DFT results

Cl1 Cu3 S3 Te1 [R3m], under biaxial strain of -2.4% in the (101̄0) plane, other dimensions fixed by PBE => strain energy per atom 10.44 meV per atom, mean in-plane stress σ∥ (positive = tensile) -3.385 GPa
Al1 Cu2 Ti3 [Pmmn], +1.6% [010] uniaxial strain by r²SCAN => a-axis lattice constant 2.896 Å, lattice parameter b 8.774 Å, c 7.074 Å, density 5.500 g cm⁻³, average nearest-neighbour interatomic distance 2.605 Å, minimum first-shell distance around Ti 2.698 Å